Calculated properties

crystal  space group  method  result
AcPdBi  P6_3mc, hexagonal  PBEsol  calculated E_g 0.0 eV
RbAg3S2  P-3m1, trigonal  r2SCAN  ion-clamped dielectric constant (r²SCAN) 4.97
Cs3AgO2  P42/mnm  r2SCAN  mean atomic volume 29 Å^3/atom
NaZr3Te3  P6_3/m, hexagonal  r2SCAN+rVV10  mean atomic volume 29 Å^3/atom
NaPbP  P6_3mc, hexagonal  r2SCAN, of the electrons alone, at long wavelengths  Δn 0.577; real part of the refractive index 3.215
MgGa2Ge2O8  Cmce, orthorhombic  r2SCAN  mass density 5.36 g cm⁻³; ΔE vs. competing phases 36 meV/atom; E_coh 5.00 eV per atom
Nowotny–Juza LiCdAs  -  r2SCAN  hot-electron cooling rate via polar phonon emission 0.308 eV/ps; polar optical phonon (POP) emission time τ_em for hot electrons 68.0 fs; hot-electron effective mass 0.064 mₑ; hot-hole energy loss rate via polar optical phonon emission 0.783 eV/ps; hot-hole polar optical phonon emission time 26.8 fs; m* of hot holes 0.453 mₑ
ClO3F  R3m, rhombohedral  HSE06  calculated minimum direct band gap 6.94 eV